First-principles data

## MgLu2Ni9 (R3m)
r2SCAN meta-GGA results
volume: 13 Å³ per atom

## MnPtF6 (R-3, No. 148), (10-10) surface, 4.5 Å film
r2SCAN meta-GGA results
remark: not the ground state
E_vac − E_VBM: 7.5 eV

## LiCo2O4 spinel, Li_Co^0, 28-atom cell
HSE06 hybrid DFT results
total spin magnetic moment of the cell: 6 μ_B
highest spin moment of any atom: 1.052 μ_B

## ordered Ge2.5Si2.5C (P1, No. 1)
GGA-PBEsol results
electronic density of states near the Fermi level (within about 0.4 eV): 0.183 states/eV per atom

## Rh2AgSe4 (I41/amd), neutral Rh interstitial, 28-atom cell, from the pure elements
r2SCAN meta-GGA results
E_f: 0.9 eV

## CaPb (P4/mmm), (110) surface, 10.1 Å film
PET-OMAD-S (machine-learned potential) results
surface energy: 0.4 J/m²

## Hf3NbMo2N6 (R3, No. 146), Zr_Hf (site 3 of 3), 1 in 12
GGA-PBEsol results
electronic density of states near the Fermi level (within about 0.4 eV): 0.270 states/eV per atom

## alpha-Ta2C (P-3m1, No. 164), Sc_Ta, 1 in 18
GGA-PBEsol results
electronic density of states near the Fermi level (within about 0.4 eV): 0.375 states/eV per atom

## TiRh2, slab model of the (010) surface, about 8 Å thick, with Ni for the outermost Rh
HSE06 hybrid DFT results
electron work function: 4.1 eV

## Y2RuNiGa4 (Amm2, No. 38), Ru_Ni^0, 32-atom cell
HSE12s results
electronic density of states near the Fermi level (within about 0.4 eV): 0.527 states/eV per atom

## Hg2ZnS2Se (Cm, No. 8), Sb_S (site 4 of 4), 1 in 12
r2SCAN meta-GGA results
substitutional energy: 2.2 eV

## Pd3As2 (Ibam, No. 72), (010) surface, 5.1 Å film
r2SCAN meta-GGA results
calculated bandgap energy: 0.0 eV